tetragonal Mg₂SiTe₄ in I4̄2m, Sb-for-Te substitution, 1 in every 20 substituted; HSE; energy of substitution: 1.62 eV
orthorhombic MoSi₂ in Pnma, Al-for-Si substitution (10-fold site), 1 in every 16 substituted; r²SCAN+D3(BJ)-ATM+SOC; energy of substitution: 0.51 eV
WTiMo2S8 in Pmm2, Sc substituting for Mo (site 2 of 2), 1 in 4; rVV10; energy of substitution: -0.73 eV
tetragonal InGa₂AlSb₄ in I4̄2m, Si-for-Al substitution, 1 in every 5 substituted; rSCAN (remark: doubtful: it includes the strain energy of another functional's geometry); energy of substitution: 1.33 eV